compound  space group  case  theory  remark  result
OH-functionalized amorphous SiO2 at 4.1 OH/nm²  -  etch step (*O)3SiF + CHF3(g) → (*O)2SiF2 + *OCHF2 (CHF3 breaking the Si-O back bond), Si site, starting coordination 1 F (1.58 Å) + 3 O (1.60, 1.61, 1.63 Å), rupture of the 1.63 Å bond, lateral cell area 1.45 nm²  RPBE//r2SCAN+rVV10  r2SCAN+rVV10 missed its lab check on barriers; one patch of a glass that a learned potential made; one site of one small amorphous model; the reference surface relaxed to a lower form; the saddle may be that of another motion; the surface is metastable, as it has a lower form  activation barrier (from the adsorbed state) 2.33 eV; transition-state energy (relative to the separated reactants) 2.65 eV; reverse barrier 3.51 eV; overall barrier (largest rise from any state to a later one) 2.65 eV
vapor-phase SiCl2 insertion into a bond of SiH2Cl2 producing SiH2ClSiCl3  -  -  ωB97M-V//ωB97X-D3(BJ)  -  reaction enthalpy at 298 K -123.4 kJ/mol; Gibbs energy of reaction at 100 °C and 1 bar -61.7 kJ/mol; Gibbs energy of reaction at 200 °C and 1 bar -44.4 kJ/mol; Gibbs energy of reaction at 300 °C and 1 bar -27.3 kJ/mol; Gibbs energy of reaction at 400 °C and 1 bar -10.1 kJ/mol
amorphous InGaZnO_x (In/Ga/Zn molar ratio 2/1/1)  -  In atom (bonded to 5 O; 2.59 Å from the defect) at interstitial H (charge +1; as a hydroxyl; nearest metals Ga at 2.5 Å, In at 2.6 Å, In at 2.6 Å, Zn at 2.8 Å and In at 2.9 Å)  DFT (r2SCAN)  such values missed their lab check, which had only other elements; a learned potential made the glass  quadrupole coupling C_Q of ¹¹⁵In 143 MHz; field-gradient asymmetry η 0.34
a-TiO2 slab with 4.1 OH per nm² following Mo(CO)6 → Mo(CO)5(ads) + CO(g)  -  H2 adsorbed, simulation cell cross-section 1.46 nm²  optB88-vdW//r2SCAN+rVV10  not checked against measurements; one patch of a glass that a learned potential made  molecular adsorption energy (negative if bound) -0.09 eV
Ga on S's site in free-standing monolayer 2H-MoS2  -  -  r2SCAN+rVV10  such values missed their lab check  transition level above valence band (+1/0) 0.46 eV; transition level below conduction band (+1/0) 1.31 eV; transition level relative to the vacuum level (+1/0) -5.70 eV; transition level above valence band (0/-1) 1.43 eV; transition level below conduction band (0/-1) 0.34 eV; transition level relative to the vacuum level (0/-1) -4.73 eV
an N vacancy near the interface of SiO2 on the polar faces of GaN  -  3.9 Å into the GaN from interface 1, the Ga face, (0001), of GaN against SiO2, at a site bonded to 4 Ga  DFT (r2SCAN)  one site in one model; not converged with the cell's size; the same calculation in HSE06 missed its lab check  effective correlation energy U (charge +2) -0.04 eV
rearranged OH-terminated amorphous Al2O3 after adsorption of 1.8 HF/nm²  -  removal of one surface atom as H2O(g), 1.11 nm^2 surface supercell  HSE06//r2SCAN+rVV10  not checked against measurements; a rebuilt layer, which a real surface needn't reach; an upper bound; one patch of a glass that a learned potential made  removal energy (at the easiest site found, with any ligands taken from the surface) 0.55 eV
(110)-oriented germanium in which every top surface atom carries one H atom  -  etch step (*Ge)(*GeH)2GeH + H2O(g) + H2O(g) → (*Ge)(*GeH)2Ge(OH) + H2(g) + H2O(g) (H2O replacing H, with a second H2O as the proton's relay), supercell cross-section 1.36 nm²  r2SCAN+rVV10  its k-points omit Γ, so the gap may be too wide  highest occupied level of the slab (before the step, relative to vacuum) -4.97 eV; lowest unoccupied level of the slab (before the step, relative to vacuum) -2.84 eV; highest occupied level of the slab (after the step, with any gaseous product gone, relative to vacuum) -5.12 eV
RuAl  Pm-3m, #221  (210) surface plane, outer planes as cut: Al/Ru/Al/Ru at depths of 0.0/0.7/1.3/2.0 Å  rev-vdW-DF2  not checked against measurements  surface energy (at mid-range chemical potentials) 2.30 J/m²; surface energy (Al-poor limit) 2.38 J/m²; surface energy (Al-rich limit) 2.22 J/m²
gas-phase abstraction from Ga(C2H5)3 by atomic hydrogen to form Ga(C2H4)(C2H5)2 and H2  -  -  transition-state theory with Eckart tunneling on ωB97M-V//ωB97X-D3(BJ)  -  log10 of the rate constant in cm³ molecule⁻¹ s⁻¹ (100 °C, high-pressure limit) -14.1; log10 of the rate constant in cm³ molecule⁻¹ s⁻¹ (200 °C, high-pressure limit) -13.4; log10 of the rate constant in cm³ molecule⁻¹ s⁻¹ (300 °C, high-pressure limit) -13.0; log10 of the rate constant in cm³ molecule⁻¹ s⁻¹ (400 °C, high-pressure limit) -12.6
amorphous InGaZnO_x (In/Ga/Zn molar ratio 1/3/2)  -  Ga atom (bonded to 4 O at 1.82 to 1.86 Å) (the lower in coupling of 2 such), melt-quench model no. 4, without defects  DFT (r2SCAN)  such values missed their lab check; a learned potential made the glass  quadrupole coupling C_Q of ⁷¹Ga 8.4 MHz; field-gradient asymmetry η 0.39
aqueous cleavage of the Si-Ge bond of Si(OSiH3)2(GeH3)-GeH3 (a cluster model of SiGe under its native oxide) by HF  -  associative pathway, 3 additional explicit waters, etchant concentration 1 mol/L  r2SCAN-D4/SMD//B3LYP-D4  this method missed its lab check  Gibbs energy of the reactant complex relative to the separated reactants (25 °C) 28.3 kJ/mol; Gibbs energy of the first transition state relative to the separated reactants (Si-F forms and 2 H transfers, 25 °C) 43.7 kJ/mol; Gibbs energy of the first intermediate relative to the separated reactants (adduct, 25 °C) 43.7 kJ/mol; Gibbs energy of the second transition state relative to the separated reactants (Si-Ge breaks, 25 °C) 59.7 kJ/mol; Gibbs energy of the second intermediate relative to the separated reactants (with the bond broken and a new group on the center, 25 °C) 31.6 kJ/mol; Gibbs energy of the product complex relative to the separated reactants (25 °C) -74.7 kJ/mol
AuCd-type MoIr  -  at the r2SCAN equilibrium geometry, lattice constants ordered b < a < c  DFT-PBEsol  -  mean Fermi velocity 6.53 ×10⁵ m/s
the reaction CFO* → CO* + F* on Rh(111)  -  -  rev-vdW-DF2  not checked against measurements  reaction energy (each species adsorbed separately) -0.79 eV
the reaction Mo(CH2CHCH2)Cp(CO)2* → Mo(cyclo[CCHCHCHCH])(CH2CHCH2)(CO)2* + H* on Mo(110) precovered with 4.6 H per nm²  -  1.75 nm² cell  rev-vdW-DF2  the barrier may be far too high, as the path may not begin at the reactant's lowest pose  C-H distance in the transition state (breaking bond) 1.46 Å; magnitude of the transition state's imaginary frequency (rigid slab) 901 cm-1; net Bader charge on the adsorbate in the transition state -3.15 e; zero-point correction to the forward barrier -0.17 eV
amorphous WO3 surface bearing 4.1 OH groups per square nanometer, a model of the native oxide on W metal  -  reaction EtOH → OEt* + H* (by O-H scission; EtOH = ethanol), simulation cell cross-section 1.46 nm²  optB88-vdW//r2SCAN+rVV10  not checked against measurements; one patch of a glass that a learned potential made  reaction energy (from the separated reactants to the adsorbed products) -0.70 eV
amorphous InGaZnO_x (In/Ga/Zn molar ratio 1/4/1)  -  O atom (neighbours Ga at 1.92 Å (which has 5 O), Ga at 1.95 Å (3 O), In at 2.19 Å (5 O); 2.67 Å from the defect) at an O vacancy (charge +1; the missing O was bonded to 3 Ga; nearest metals Ga at 1.8 Å, Ga at 2.4 Å, Ga at 2.8 Å, Ga at 2.9 Å and Ga at 3.1 Å)  DFT (r2SCAN)  not checked against measurements; a learned potential made the glass; this form is never the stable one in HSE06  isotropic ¹⁷O hyperfine coupling -57.7 MHz; principal ¹⁷O hyperfine value (smallest in size) -47.0 MHz; principal ¹⁷O hyperfine value (middle in size) -47.3 MHz; principal ¹⁷O hyperfine value (largest in size) -78.7 MHz
a-HfO2-coated a-SiO2  -  O vacancy (charge -2; 3.1 Å into the amorphous SiO2 from the interface; nearest its centre are Si at 1.6 Å, Si at 1.8 Å and O at 2.2 Å) in a stack  PBEsol on HSE06 geometries  atoms' shifts narrowly missed their lab check; one small model of the interface  initial-state O 1s binding-energy shift caused by the defect (one atom 3.5 Å from the defect's centre) -0.53 eV; initial-state Si 2p binding-energy shift caused by the defect (one atom 3.6 Å from the defect's centre) -0.85 eV; initial-state O 1s binding-energy shift caused by the defect (one atom 3.6 Å from the defect's centre, the lower in value of 2 sorts there) -0.92 eV; initial-state O 1s binding-energy shift caused by the defect (one atom 3.6 Å from the defect's centre, the higher in value of 2 sorts there) -0.73 eV; initial-state O 1s binding-energy shift caused by the defect (one atom 3.7 Å from the defect's centre) -0.53 eV
CF3COOH adsorbed on β-Si3N4(0001) with 6.0 NH2 and 6.0 NH per nm²  -  coverage 0.67 per nm², reacted: split into C2O2F3 (unbound) and H (on N), 1 O-H bond opened  r2SCAN+rVV10  -  shortest bond from adsorbate H to surface N 1.06 Å; shortest hydrogen bond (N-H···O, from the surface's H to the acceptor) 1.60 Å
a-Ta2O5 with an OH site density of 4.7 sites/nm²  -  reaction O-H* + HfCl4 → O-HfCl3* + HCl at a full inhibitor layer of butylphosphonic acid (bound by BuPO3H2 + OH* → PC4H10O3* + H2O; 4.7 per nm²), less one molecule per cell,, 1.27 nm² slab cell, gas phase at 10 Pa  transition-state theory on rev-vdW-DF2//r2SCAN+rVV10  not checked against measurements; an unconfirmed saddle; one patch of a glass that a learned potential made; the reference layer relaxed to a lower form; the slab has a lower form; with estimated vibrations  log10 of the rate constant of the reaction from the adsorbed state in s⁻¹ (250 °C) -6.9
hydrogen-passivated Si(100)-2×1 surface with one hydrogen atom on each dimer atom  -  etch step (*Si)2(*SiH)SiCl + HF(g) → (*Si)2SiClF + *SiH2 (HF breaking the Si-Si dimer bond), supercell cross-section 1.18 nm²  RPBE//r2SCAN+rVV10  r2SCAN+rVV10 missed its lab check on barriers  activation barrier (from the adsorbed state) 1.74 eV; transition-state energy (relative to the separated reactants) 1.73 eV; reverse barrier 2.36 eV
reaction cyclo[C(CH(CH3)2)CHCHC(CH3)(O)CHCH]* → cymene* + O* on Ru(10-15)  -  cymene: p-cymene  harmonic transition-state theory on rev-vdW-DF2  this method missed its lab check on barriers  log10 of the forward rate constant in s⁻¹ (200 °C) 10.4; log10 of the forward rate constant in s⁻¹ (300 °C) 10.8; log10 of the forward rate constant in s⁻¹ (400 °C) 11.1; log10 of the backward rate constant in s⁻¹ (300 °C, per site at unit coverages) -1.4
amorphous InGaZnO_x (In/Ga/Zn molar ratio 4/1/1)  -  In atom (neighbours O at 2.11, 2.15, 2.17, 2.21 and 2.27 Å; nearest metal Ga at 3.29 Å; 2.17 Å from the defect) at an O vacancy (charge +2; the missing O was bonded to 3 In and 1 Ga; nearest metals In at 2.2 Å, Ga at 2.2 Å, In at 2.4 Å, In at 2.7 Å and Zn at 3.0 Å)  HSE06 ΔSCF on r2SCAN geometries  not checked against measurements; a learned potential made the glass; includes a lasting rearrangement of the glass; without the cell's charged background, about 0.2 eV higher per unit of positive charge  core-level In 3d binding-energy shift (relative to its element's mean in the defect-free film) 0.76 eV
scandium-doped tetragonal Hf0.5Zr0.5O2 (P42/nmc), 6.25% of cation sites, with O vacancies on 1.56% (compensating) plus 1.56% (uncompensated) of O sites  -  zero pressure, one Hf15Zr15Sc2O62 SQS  DFT (LDA)  not checked against measurements  mean optical permittivity 5.63